With GAM, we obtain for triclinic C2Cl16Si6 [No. 2] (3 GPa) a mean electron mass of 1.08 electron masses.
Calculations on monoclinic SbScSe3 [No. 11] with rVV10 yield a mean electron mass of 0.66 electron masses.
Calculations on tetragonal Br2Cl4CsPtRb [No. 119] with DFT (LDA) yield a mean electron mass of 0.60 electron masses.
Calculations on Fr3KBr4 [Cmmm] (-1.5% uniaxial strain along [010]) with v2-sregTM yield a mean electron mass of 0.37 electron masses.
With DFT-HSE06, we obtain for rhombohedral AgK2Rb3Sb2 [No. 166] a mean electron mass of 0.18 electron masses.
Calculations on monoclinic Ta2O5 (tantala) [No. 12] (under biaxial strain of -2.25% in the (010) plane, other dimensions fixed) with WC yield a mean electron mass of 0.68 electron masses.
With DFT-PBEsol, we obtain for tetragonal zinc phosphide (10 GPa) (remark: doubtful: the gap is so narrow that the bands may be inverted) a mean electron mass of 0.28 electron masses.
With DFT-PBEsol, we obtain for CaBeAsH [P3m1] a mean electron mass of 0.63 electron masses.
With DFT-PBEsol, we obtain for tetragonal Be4CdS2Se3 [No. 119] a mean electron mass of 0.34 electron masses.
Calculations on monoclinic Br2ISc [No. 12] with HSE06+D3 yield a mean electron mass of 1.24 electron masses.
With DFT-r2SCAN, we obtain for Mg2Cd6S5Se3 [P3m1] a mean electron mass of 0.17 electron masses.
Calculations on tetragonal GeS2 (germanium(IV) sulfide) [No. 137] (2 GPa) with HSE06+D3 yield a mean electron mass of 0.24 electron masses.